First-principles data

| Crystal | Space group | Method | Result | experiment |
|---|---|---|---|---|
| Pt5Sc6Sn | P2/m | r²SCAN | absorptive part of the interband relative permittivity at 0.5 eV 99; absorptive part of the interband relative permittivity at 0.75 eV 51; absorptive part of the interband relative permittivity at 1 eV 29; absorptive part of the interband relative permittivity at 1.25 eV 17; absorptive part of the interband relative permittivity at 1.5 eV 12; absorptive part of the interband relative permittivity at 2 eV 8.4 | - |
| Ge3La2MgZn4 | P-4m2 | r²SCAN | lightness in the CIE L*a*b* color space 78; a* value -1; colour coordinate b* -1; metric chroma C*_ab 1 | - |
| IrMg2Ni | P4/mmm | r²SCAN | ρλ product along the least favorable axis 13.0 ×10⁻¹⁶ Ω m² | - |
| MgHfZr2 | P4/mmm | r²SCAN | absorptive part of the interband relative permittivity at 0.5 eV 43; absorptive part of the interband relative permittivity at 0.75 eV 39; absorptive part of the interband relative permittivity at 1 eV 44; absorptive part of the interband relative permittivity at 1.25 eV 36; absorptive part of the interband relative permittivity at 1.5 eV 36; absorptive part of the interband relative permittivity at 2 eV 22 | - |
| CeLaN4Ta | Cmcm | r²SCAN | Ta–N nearest-neighbor distance 1.95 Å; Ce–N nearest-neighbor distance 2.09 Å; La–N nearest-neighbor distance 2.39 Å | - |
| AcCrO8P2 | P-3 | r²SCAN+U | effective mass of electrons 12.00 m₀ | - |
| Ni3Cu3In2 | Pmmm | r²SCAN | real dielectric function ε_1(633 nm) -3.8; optical dielectric constant (imaginary part, 633 nm) 15 | - |
| LaPO4 | Cmcm | r²SCAN shifted to the HSE06 gap | refractive index in the long-wavelength limit 1.69; optical dielectric constant 2.86; refractive index n (λ = 589 nm) 1.71; birefringence in the long-wavelength limit 0.058; birefringence Δn at 589 nm 0.060; constringence 75 | LaPO4 (monazite, P21/c): refractive index 1.785 (at 589 nm, least principal value) |
| AgGa4La5 | P4/mmm | r²SCAN | bare conduction-electron plasma energy E_p 2.90 eV; smallest principal Drude plasma energy ħω_p 2.01 eV; ħω of the lowest plasmon 11.15 eV; LSPR quality factor −ε′/ε″ (λ = 633 nm) 0.28; solar absorptance α_s (opaque) 37 %; visible transmittance T_vis at a film thickness of 10 nm 21 % | - |
| BaCa3Al8 | R3m | r²SCAN | bare plasma frequency ω_pl 4.72 eV; root-mean-square Fermi velocity 6.37 ×10⁵ m/s; electrical resistivity times electron MFP 14.6 ×10⁻¹⁶ Ω m²; ω_p,min 4.22 eV; ω_p,max 4.95 eV; electrical resistivity times electron mean free path (ρ·λ) for transport along the best axis 13.4 ×10⁻¹⁶ Ω m² | - |
| Na4NpSc3Se8 | R-3m | r²SCAN shifted to the HSE06 gap | theoretical excess of the optical onset over the energy gap 0.04 eV; direct absorption onset at α = 10 μm⁻¹ 2.26 eV; direct absorption coefficient at 589 nm 4.1 per μm; ideal PCE at 0.5 μm absorber thickness (direct transitions only) 27.7 % | - |
| AcF8Li2Pu | I-4 | HSE | theoretical E_g^dir 3.72 eV | - |
| Au2Ca3Ge3 | Cmcm | r²SCAN | V/N 22.1 A^3/atom | - |
| Ca12PtZn6 | Im-3 | r²SCAN | formation energy from the elements -0.19 eV atom⁻¹ | - |
| Mo2Ni5Pt5 | C2/m | r²SCAN | ρλ product along the least favorable axis 21.9 ×10⁻¹⁶ Ω m² | - |
| HgO5RuSr | P63/m | HSE | max abs(m) in Ru atomic spheres 0.89 μ_B; max abs(m) in O atomic spheres 0.15 μ_B | - |